a-InGaZnO$_{4}$ obtained at a quenching rate of 270 K ps⁻¹, O atom (neighbours Ga at 1.85 Å (which has 4 O), Ga at 1.96 Å (4 O), Zn at 2.00 Å (4 O); 2.29 Å from the defect) at an O vacancy (charge +2; the missing O was bonded to 1 In, 1 Ga and 1 Zn; nearest metals In at 1.9 Å, Zn at 2.0 Å, Ga at 2.5 Å, Ga at 3.1 Å and Ga at 3.3 Å), smeared by 1 eV, energy axis anchored to the peak position measured for ZnO by LAK with a full core hole on r2SCAN geometries (remark: not checked against measurements; a learned potential made the glass) → O K-edge absorption cross section at the 1st of 3 peaks 1.33 Mb, O K-edge XAS peak cross-section (peak 2 of 3) 0.46 Mb, O K-edge absorption cross section at the 3rd of 3 peaks 0.40 Mb
amorphous 1:1:2 indium-gallium-zinc oxide, O atom (neighbours Zn at 2.03 Å (which has 4 O), Zn at 2.11 Å (4 O), In at 2.11 Å (6 O), In at 2.32 Å (6 O)), quenched structure 4, no defects, broadening of 1 eV, energy axis shifted so the ZnO peak matches experiment by r2SCAN with half a core hole (remark: not checked against measurements; a learned potential made the glass) → O K-edge absorption cross section at the 1st of 4 peaks 1.11 Mb, O K-edge XAS peak cross-section (peak 2 of 4) 1.07 Mb, O K-edge absorption cross section at the 3rd of 4 peaks 0.76 Mb, O K-edge absorption cross section at the 4th of 4 peaks 0.42 Mb
amorphous 3:1:2 indium-gallium-zinc oxide, O atom (of a hydroxyl; neighbours Ga at 1.92 Å (which has 5 O), Zn at 2.07 Å (4 O), In at 2.52 Å (5 O); H at 0.992 Å; 0.99 Å from the defect) at interstitial H (charge +1; as a hydroxyl; nearest metals Zn at 2.3 Å, Ga at 2.4 Å, Zn at 2.7 Å, In at 2.8 Å and Ga at 2.9 Å), smeared by 1 eV, energy axis anchored to the peak position measured for ZnO by LAK with a full core hole on r2SCAN geometries (remark: not checked against measurements; a learned potential made the glass) → O K-edge peak absorption cross section (single peak) 1.31 Mb
amorphous 2:1:1 indium-gallium-zinc oxide, O atom (neighbours Zn at 1.99 Å (which has 4 O), Ga at 2.03 Å (5 O), In at 2.13 Å (5 O), In at 2.15 Å (5 O)), quenched structure 1, no defects, broadening of 1 eV, energy axis shifted so the ZnO peak matches experiment by LAK with a full core hole on r2SCAN geometries (remark: not checked against measurements; a learned potential made the glass) → O K-edge absorption cross section at the 1st of 4 peaks 1.16 Mb, O K-edge XAS peak cross-section (peak 2 of 4) 0.68 Mb, O K-edge absorption cross section at the 3rd of 4 peaks 0.70 Mb, O K-edge absorption cross section at the 4th of 4 peaks 0.33 Mb
amorphous 4:2:3 indium-gallium-zinc oxide, O atom (neighbours Zn at 1.94 Å (which has 4 O), In at 2.05 Å (5 O), In at 2.16 Å (5 O)), quenched structure 1, no defects, broadening of 1 eV, energy axis shifted so the ZnO peak matches experiment by LAK with a full core hole on r2SCAN geometries (remark: not checked against measurements; a learned potential made the glass) → O K-edge absorption cross section at the 1st of 4 peaks 0.97 Mb, O K-edge XAS peak cross-section (peak 2 of 4) 0.85 Mb, O K-edge absorption cross section at the 3rd of 4 peaks 0.68 Mb, O K-edge absorption cross section at the 4th of 4 peaks 0.41 Mb
amorphous 4:1:1 indium-gallium-zinc oxide, O atom (neighbours Ga at 1.94 Å (which has 5 O), Zn at 2.05 Å (4 O), In at 2.21 Å (5 O), In at 2.23 Å (6 O); 2.57 Å from the defect) at an O vacancy (charge +2; the missing O was bonded to 3 In and 1 Zn; nearest metals Zn at 2.1 Å, In at 2.4 Å, In at 2.7 Å, In at 2.8 Å and Ga at 3.2 Å), smeared by 1 eV, energy axis anchored to the peak position measured for ZnO by LAK with a full core hole on r2SCAN geometries (remark: not checked against measurements; a learned potential made the glass; includes a lasting rearrangement of the glass) → O K-edge absorption cross section at the 1st of 2 peaks 1.03 Mb, O K-edge XAS peak cross-section (peak 2 of 2) 0.78 Mb
amorphous 2:1:2 indium-gallium-zinc oxide, mean spectrum of 8 random O atoms, quenched structure 2, no defects, broadening of 1 eV, energy axis shifted so the ZnO peak matches experiment by r2SCAN with a full core hole (remark: not checked against measurements; a learned potential made the glass) → O K-edge absorption cross section at the 1st of 2 peaks 0.93 Mb, O K-edge XAS peak cross-section (peak 2 of 2) 0.82 Mb
amorphous 10:1:1 indium-gallium-zinc oxide, O atom (neighbours In at 2.10 Å (which has 6 O), In at 2.19 Å (6 O), In at 2.26 Å (6 O), In at 2.37 Å (6 O)), quenched structure 1, no defects, broadening of 1 eV, energy axis shifted so the ZnO peak matches experiment by r2SCAN with half a core hole (remark: not checked against measurements; a learned potential made the glass) → O K-edge absorption cross section at the 1st of 2 peaks 1.10 Mb, O K-edge XAS peak cross-section (peak 2 of 2) 1.13 Mb